Computed values

With r2SCAN, we obtain for a Zn atom (bonded to 4 O; 3.43 Å from the defect) at interstitial H (charge +1; as a hydroxyl; nearest metals Ga at 2.4 Å, In at 2.6 Å, Zn at 3.2 Å, Zn at 3.4 Å and Ga at 3.8 Å) in InGaZnO4 (amorphous, low density, 5.24 g/cm³) (remark: not checked against measurements; a learned potential made the glass; the structure isn't a minimum in HSE06; without the cell's charged background, about 0.2 eV higher per unit of positive charge; with the core hole its sign may differ) an initial-state contribution to the Zn 1s binding energy shift from the average over Zn atoms in the defect-free film of -0.13 eV and a Zn 1s BE shift (initial state only, same atom, defective minus pristine) of 0.13 eV. With r2SCAN, we obtain for a Zn atom (neighbours O at 1.93, 2.00, 2.00, 2.10 and 2.28 Å; nearest metal In at 3.02 Å) in In-Ga-Zn oxide (amorphous, 2:1:1 metal atomic ratio) (quenched structure 3, no defects) (remark: not checked against measurements; a learned potential made the glass) an initial-state contribution to the Zn 1s binding energy shift from the average over Zn atoms in the defect-free film of -0.27 eV.